Simulation summary

| Formula | Space group | Case | Theory | Remark | Specific surface energy [J m-2] |
|---|---|---|---|---|---|
| Cd2Nb2O7 | Ima2 | (100) surface | r²SCAN | - | 1.22 |
| Ta₉Sn₂C₆ | P3̄1m | (0001)-oriented surface | r²SCAN | - | 1.16 |
| FeCoBe₂ | I4/mmm | (112)-oriented surface | r²SCAN | - | 2.32 |
| Er3Cu3AlSi2 | Cmc21 | (201) surface | r²SCAN | - | 1.51 |
| NbS | P4/nmm | (112) surface | r2SCAN+rVV10 | perhaps lowered by a distortion | 0.68 |
| LaPt₄Hg | F4̄3m | (100)-oriented surface | r²SCAN | - | 1.41 |
| CaIn₂SnN₄ | Pmn2₁ | (010)-oriented surface | r2SCAN+rVV10 | - | 1.51 |
| La2Zr2O7 | Fd-3m | (111) surface | r²SCAN | may be polar | 1.49 |
| MgZnGaS₃Cl | P2₁/c | (100)-oriented surface | r²SCAN | - | 0.03 |
| KPtGa₆ | P4/mmm | (111)-oriented surface | PBEsol | - | 0.88 |
| Sb₄Se₃S₃ | P2₁/m | (103̄)-oriented surface | r2SCAN+rVV10 | - | 0.27 |
| Na3AgSn2S6 | C2/m | (10-1) surface | r2SCAN+rVV10 | - | 0.46 |
| Cu₆Al₁₉S₃₂ | P4̄2m | (102)-oriented surface | r²SCAN | perhaps lowered by a distortion | 0.63 |
| BS | C2/m | (201̄)-oriented surface | r2SCAN+rVV10 | - | 0.14 |
| MgNi₂O₃ | Immm | (010)-oriented surface | r2SCAN+U | - | 1.13 |
| Zr₃AlGe₂Si₃ | Cmcm | (021)-oriented surface | r²SCAN | - | 1.49 |